{"formula": "HfO2 on GaN(0001)", "case": "N atom (bonded to 1 O at 1.48 Å and 3 Ga at 1.95 to 1.99 Å; 0.0 Å from the defect's centre; 0.9 Å into the GaN from the interface at the N face (000-1) of GaN) at an N dangling bond (backed by three Ga) (charge +1; 0.9 Å into the GaN from the interface at the N face (000-1) of GaN) in a stack", "xc": "HSE06", "remark": "one small model of the interface; the defect has rebonded away from its first site", "ground-state intrinsic atomic orbital charge q_IAO of N [e]": -0.47}
{"formula": "amorphous Al2O3 film on amorphous InGaZnO4", "case": "added N atom (bonded to 2 O at 1.30 to 1.36 Å and 1 Zn at 2.11 Å; 3.5 Å into the amorphous InGaZnO4 from the interface) at N on O's site with added H (charge +5; spin moment 1 μB; 3.7 Å into the amorphous InGaZnO4 from the interface) in a stack", "xc": "HSE06", "remark": "one small model of the interface; includes a wider rearrangement of the stack; an unsure alignment; atoms move off their sites", "ground-state intrinsic atomic orbital charge q_IAO of N [e]": -0.02}